Simulation summary

Calculations on a N antisite on the O site in disilicon dinitride oxide (Cmc2$_{1}$) (charge +1, Cs symmetry) with PBEsol at r2SCAN's lattice yield a mean distance from N to 2 Si neighbours (for the defect's N) of 1.701 Å.